First-principles data

LaAgBiSb3O11 (P23); HSE06; calculated least direct gap 2.16 eV
TlHoTe2 (R-3m); HSE06 (remark: 4f levels left out); calculated least direct gap 1.97 eV; calculated band gap with spin-orbit coupling 0.83 eV